Computed values

hybrid DFT (HSE06) predicts that the boron-vacancy pair (B$_\text{Ga}$–Va$_\text{Ga}$) in GaAs (charge 0, spin 3/2, about Cs symmetry, nucleus: Ga with 4 As at 2.44 to 2.49 Å, 2.49 Å from the atom with the most spin, mean of 2 alike) (remark: the ground state is unsure; the isotropic part lacks core polarization) has a ⁶⁹Ga isotropic hyperfine coupling of -17.8 MHz and a b(⁶⁹Ga) (axial hf term, A∥ = a + 2b) of 1.64 MHz.
HISS gives a nitrogen substitutional on oxygen (N$_\text{O}$) in anatase TiO$_2$ (total magnetic moment 2 μB for q = +3 and 1 μB for q = +2, metastable configuration at q = +3) (remark: one charge is never the lowest (negative U); this method missed its lab check) a transition level ε(3+/2+) measured from the VBM of 1.86 eV and a transition level ε(3+/2+) measured down from the CBM of 2.61 eV.
B3LYP-D4/C-PCM predicts that the second transition state in the aqueous cleavage of the Ge-Ge bond of Ge(GeH3)(OH)2-GeH3 (a cluster model of germanium) by water (2 further explicit waters, in pure water, direct path with no adduct; at this point: H transfer) has a Ge-Ge bond distance (bond to the leaving group) of 4.854 angstrom and a magnitude of the imaginary vibrational frequency of 578 1/cm.
r2SCAN on HSE06 geometries predicts that the phosphorus-vacancy pair (P$_\text{Si}$–Va$_\text{Si}$) in 3C-SiC (3C polytype, charge 0, spin 3/2, about Cs symmetry, nucleus: C with 3 Si at 1.84 Å, with the most spin) (remark: in a test radical the isotropic part was over 25% off the all-electron value) has an A$_{iso}$(¹³C) of 56.3 MHz and an axial component b of the carbon-13 hyperfine tensor (A∥ = a + 2b) of 20.0 MHz.
HISS predicts that Ga vacancy point defect near the junction of GaN(0001) and Al$_{0.25}$Ga$_{0.75}$N lattice-coherent with it in the plane (d = 3.6 Å into GaN from interface 1, the (0001) (Ga-polar) face of GaN against Al$_{0.25}$Ga$_{0.75}$N, 4-fold N coordination, Fermi level at the GaN valence-band maximum, vs. α-Ga) (remark: one site in one model; a hybrid's energy for a metal is a doubtful reference; not checked against measurements) has a formation energy, charge state 0 of 8.01 eV, a formation energy, charge state -1 of 9.78 eV, a formation energy, charge state -2 of 12.06 eV and a formation energy, charge state -3 of 14.76 eV.
r2SCAN ΔSCF on r2SCAN+rVV10 geometries gives a Si atom (in Cl2Si; bonded to 2 Cl, and to 3 Rh of the surface) of reacted SiHCl3 (split into Cl2Si (on Rh), H (on Rh) and Cl (on Rh)) on clean Rh(111) (θ = 1.01 nm⁻²) (remark: not checked against measurements; other products may be lower) a vacuum-referenced Si 2p3/2 BE shift (WF of the adsorbate-free surface added) from Si coordinated to H and 3 Cl in SiHCl$_3$ vapor of -4.05 eV, an initial-state part of the Si 2p3/2 shift (relative to Si bonded to H and 3 Cl in gaseous SiHCl3, after adding the adsorbate-free surface's work function) of -0.70 eV and a final-state (screening) part of the Si 2p3/2 shift (relative to Si bonded to H and 3 Cl in gaseous SiHCl3, after adding the adsorbate-free surface's work function) of -3.35 eV.
r2SCAN-D4//ωB97X-D3(BJ) predicts that gaseous RhClBr (name: bromochlororhodium) (remark: not checked against measurements; this method's vertical and adiabatic electronic energies are in an impossible order, so at least one is poor) has an IE_v of 9.42 eV.
LC-ωPBE-D3(BJ)/SMD//B3LYP-D4 gives the H$_2$O$_2$ + Al(OH)$_2$(AsH$_2$)(H$_2$O) reaction yielding H$_2$O + Al(OH)$_2$(OAsH$_2$)(H$_2$O) in water (un-ionized molecules at 1 M in pure water, without explicit solvation) (remark: checked against only a few measurements) a ΔG$_{rxn}$ at 25 °C of -386.6 kJ/mol.